r2SCAN meta-GGA run on Lu2CS [No. 166] finished: E_form = -1.59 eV/atom
r²SCAN+D3(BJ) run on VZrHfSe6 [No. 146] finished: E_form = -1.28 eV/atom
PET-OMat-S (machine-learned potential) run on Al4N2PSb [Cm] (remark: doubtful: it includes the strain energy of another functional's geometry) finished: E_form = -0.11 eV/atom
AM05 run on AlFeGe [No. 62] (remark: doubtful: it includes the strain energy of another functional's geometry) finished: E_form = -0.22 eV/atom
HSE06 hybrid DFT run on AgSrAs [No. 187] finished: E_form = -0.84 eV/atom
r2SCAN meta-GGA run on Cu3AgHf2S4Se2 [P1] finished: E_form = -0.84 eV/atom
SevenNet-0 (machine-learned potential) run on IrCeGe3 [No. 107] finished: E_form = -0.67 eV/atom
DFT (PBEsol) run on AgMo4 [No. 87] finished: E_form = 0.35 eV/atom